Computed values

Compound	Space group	System	Functional	Remark	Result
TaAl	Cmcm	-	DFT (r2SCAN)	-	mean density of states in a window of roughly ±0.2 eV centred on E_F 0.448 states/eV per atom; intraband plasma frequency ω_p (isotropic average) 4.871 eV; mean ρ_0 × λ over crystal directions 12.87 10⁻¹⁶ Ω m²
YCu2Al3	P6/mmm	+1.5% shear strain between [0001] and [11-20]	DFT (r2SCAN)	-	mean density of states in a window of roughly ±0.2 eV centred on E_F 0.235 states/eV per atom; strain-induced change in total energy 1.012 meV per atom; σ_shear 1.310 GPa
TiWC2	R3m	-	r2SCAN+rVV10	-	mean density of states in a window of roughly ±0.2 eV centred on E_F 0.051 states/eV per atom
LuCoC2	Amm2	under +0.75% shear between [001] and [010]	r2SCAN+SOC	-	mean density of states in a window of roughly ±0.2 eV centred on E_F 0.359 states/eV per atom; strain-induced change in total energy 0.297 meV per atom; σ_shear 1.133 GPa
BaCaZnIn	F-43m	-	DFT-PBEsol	-	mean density of states in a window of roughly ±0.2 eV centred on E_F 0.755 states/eV per atom; mean Fermi speed 4.316 10⁵ m/s; arithmetic mean of the Voigt and Reuss shear moduli 16.51 GPa; Young's modulus (Voigt–Reuss–Hill average) 42.01 GPa; C11 44.03 GPa; C12 24.11 GPa
full-Heusler MnCo2Al	-	(111) plane strained biaxially by +2.4%, remaining dimensions unchanged	AM05	-	mean density of states in a window of roughly ±0.2 eV centred on E_F 0.618 states/eV per atom; mean Fermi speed 1.549 10⁵ m/s; spin polarization ratio near the Fermi energy 68.25 %; largest local spin magnetic moment μ_spin 2.681 μ_B; strain-induced change in total energy 19.27 meV per atom; half-trace of the in-plane stress tensor (compression negative) 11.28 GPa
SrLaZn2Si2	P-3m1	-	MS0	doubtful: the average over energy may be far from the value at the Fermi level itself, and can even change the other way	mean density of states in a window of roughly ±0.2 eV centred on E_F 0.364 states/eV per atom
HfZrMoPt	P4mm	-	TPSS	-	mean density of states in a window of roughly ±0.2 eV centred on E_F 0.680 states/eV per atom; mean Fermi speed 3.828 10⁵ m/s
Ir3Cu	R-3m	on the lattice of Ir3Pt	hybrid DFT (HSE06)	-	mean density of states in a window of roughly ±0.2 eV centred on E_F 0.642 states/eV per atom; mean Fermi speed 6.654 10⁵ m/s
Ti3Ru	Fm-3m	-	rVV10	-	mean density of states in a window of roughly ±0.2 eV centred on E_F 1.586 states/eV per atom; mean Fermi speed 2.833 10⁵ m/s; spin polarization ratio near the Fermi energy -10.28 %; largest local spin magnetic moment μ_spin 0.808 μ_B
CaMn2As2	P-3m1	biaxially strained by +1% in the (0001) plane	DFT (LDA)	not the ground state	mean density of states in a window of roughly ±0.2 eV centred on E_F 1.390 states/eV per atom; spin polarization ratio near the Fermi energy -35.96 %; largest local spin magnetic moment μ_spin 3.718 μ_B
VZr2CN2	Imm2	-	r2SCAN+rVV10	-	mean density of states in a window of roughly ±0.2 eV centred on E_F 0.492 states/eV per atom
Au7Sn	Fm-3m	-	WC	-	mean density of states in a window of roughly ±0.2 eV centred on E_F 0.304 states/eV per atom
Ba2TiTaO6	P4/mmm	in the Ba2ZrTaO6 lattice	hybrid DFT (HSE06)	-	mean density of states in a window of roughly ±0.2 eV centred on E_F 0.241 states/eV per atom
TaZrCrRu	P4mm	-	WC	-	mean density of states in a window of roughly ±0.2 eV centred on E_F 0.739 states/eV per atom; mean Fermi speed 3.787 10⁵ m/s; spin polarization ratio near the Fermi energy -9.94 %; largest local spin magnetic moment μ_spin 0.563 μ_B
BaAl5	P6/mmm	-	LDA (VWN)	-	mean density of states in a window of roughly ±0.2 eV centred on E_F 0.449 states/eV per atom